DFT results

formula & symmetry & case & method & remark & result \\
\hline
CaAl2Te4 & I422 & +1% biaxial strain in the (110) plane & LMBJ & - & m$_{e}$* 0.33 m_0 \\
Co$_{2}$AlSi$_{2}$ & P-3m1 & - & DFT-PBEsol & - & average volume per atom 12.0 A^3/atom \\
Y$_{2}$Ni$_{4}$AlGe$_{3}$ & P-4m2 & - & DFT-r2SCAN & - & lattice parameter a 3.996 Å; c-axis length 9.860 Å; density ρ 6.934 g/cm³; ⟨d$_{NN}$⟩ 2.496 Å; minimum distance from Y to its nearest neighbors 3.055 Å; first-shell Y bond distance (max.) 3.192 Å \\
Pt$_{4}$Ag$_{2}$InGa & P4/mmm & -2% equibiaxial strain in (001) & DFT-r2SCAN & - & average volume per atom 15.9 A^3/atom \\
Ti$_{3}$MoSi$_{2}$ & Fmm2 & - & PET-MAD-S 1.6 (machine-learned potential) & - & bulk modulus K 145 GPa \\
ScSb$_{3}$Se$_{4}$Te$_{2}$ & Cm & - & HSE06+D3(BJ) & - & calculated minimum vertical band gap 0.923 eV \\
Ni3GeSe4 & Pc & - & vdW-DF2 & doubtful: it includes the strain energy of another functional's geometry & energy difference ΔE with respect to the I-42m ordered configuration 21.80 meV atom⁻¹ \\
Sc6Ru4FeCo & P4/mmm & +3% uniaxial strain along [100] & DFT-r2SCAN & - & net magnetization 0.23 μB per atom \\